CoTiO3 (#148) | r2SCAN+U | incompressibility: 194 GPa
MgB7 (#74), Na substitutional on Mg (Na_Mg) | r2SCAN, against HSE06's band edges | depth ΔE of the deepest defect level from the closer of E_c and E_v: 0.79 eV | E_A − E_V of the dopant: 0.79 eV
Mg3N2 (#164) | r²SCAN | ΔH_f: -0.79 eV/atom [lab value: Mg3N2 (Ia-3): formation enthalpy -115.2 kcal/mol (298 K)]
MgBeS2 (#122) | HSE06 | ΔH_f: -1.33 eV/atom
Mg2Cd2Te3Se (#5) | HSE06 | calculated lowest direct bandgap: 2.31 eV | calculated band gap with SOC: 2.07 eV
Tc3Ni9Ga3Al (#123) | r²SCAN | incompressibility: 207 GPa
Cu3SbTe4 (#121) | r2SCAN+rVV10 | density: 6.22 g/cm^3 | energy above the convex hull of competing phases: 26 meV per atom | atomization energy per atom: 3.20 eV/atom | electronic density of states at the Fermi level N(E_F): 0.26 per eV per atom
scheelite-type YVO4 | r2SCAN+rVV10 | density: 4.82 g/cm^3 | energy above the convex hull of competing phases: 8 meV per atom | atomization energy per atom: 6.75 eV/atom [lab value: YVO4 (zircon type, I41/amd): density 4.25 g/cm³ (synthetic)]
NaGeAs (#186), (10-13) surface plane | r²SCAN (remark: may be polar) | surface energy per unit area: 0.65 J/m^2
LiSc4O5 (I4/m) | r2SCAN+rVV10 | shear elastic modulus: 118 GPa | elastic modulus: 290 GPa
ZrTe3 (#11) | optB88-vdW | density: 6.56 g/cm^3 | energy above the convex hull of competing phases: -17 meV per atom | electronic density of states at the Fermi level N(E_F): 0.33 per eV per atom [lab value: density 6970 kg/m³]
Sr2Pt3Ga5 (#72) | r²SCAN | shear elastic modulus: 40 GPa | elastic modulus: 106 GPa